Calculated properties

| crystal | symmetry | functional | P 3p PDOS per atom integrated over occupied states | phosphorus 3p band centre (filled states only, valence band top at zero) [eV] | O 2p PDOS per atom integrated over occupied states | oxygen 2p band centre (filled states only, valence band top at zero) [eV] |
|---|---|---|---|---|---|---|
| SnMo(PO₄)₂ | C2/m, No. 12 | r2SCAN+U | 1.0 | -6.23 | 5.0 | -4.09 |